DFT results

Compound  Space group  Case  Functional  Result
monoclinic Al6 Au1 Pd5  P2/m, monoclinic  neutral gold antisite on the palladium site (site 2 of 3), 24-atom simulation cell  DFT-LDA  mean density of states in a window of roughly ±0.4 eV centred on E_F 0.250 states/eV per atom
Ca2Ir4ZnSi3  P-4m2  As substituting for Si (4-fold site), 1 in 9  DFT (PBEsol)  mean density of states in a window of roughly ±0.4 eV centred on E_F 0.368 states/eV per atom
A15 Nb3Ge  Pm-3n  Ni substituting for Nb, 1 in 24  WC  mean density of states in a window of roughly ±0.4 eV centred on E_F 0.939 states/eV per atom
rhombohedral Ge1 Rh3 Y2  R-3m, rhombohedral  -  DFT (PBEsol)  mean density of states in a window of roughly ±0.4 eV centred on E_F 0.533 states/eV per atom
orthorhombic Cr1 Ir3  Pmmn, orthorhombic  -  r2SCAN+rVV10  mean density of states in a window of roughly ±0.4 eV centred on E_F 0.832 states/eV per atom
cubic O1 Pb3 Sn1  Pm-3m, cubic  -  DFT-LDA  mean density of states in a window of roughly ±0.4 eV centred on E_F 0.293 states/eV per atom; largest normal-mode wavenumber at the simulation cell's Brillouin-zone center 170.5 1/cm
monoclinic Cu8 Hf1 In3  Cm, monoclinic  zinc on the indium site (next to 12 Cu, 3 Hf and 1 In), on 1 of 9 sublattice sites  hybrid DFT (HSE06)  mean density of states in a window of roughly ±0.4 eV centred on E_F 0.178 states/eV per atom
tetragonal Cr1 Rh2 Sn1  I4/mmm, tetragonal  -  r2SCAN-L  mean density of states in a window of roughly ±0.4 eV centred on E_F 0.552 states/eV per atom; maximum local spin moment 3.008 μB